First-principles data

When a H–H defect pair (H_i–H_i) in 3C-silicon carbide in F-43m, cubic (3C polytype, charge 0, Cs symmetry, local vibrational mode: the 4th highest of 5, a bend or wag of H across its bond to Si) is calculated with r2SCAN meta-GGA, the isotope shift of the harmonic frequency on replacing both H atoms of the defect with D is -357.4 1/cm and the H/D wavenumber ratio in the harmonic approximation on deuteration of both of the defect's hydrogen atoms is 1.345.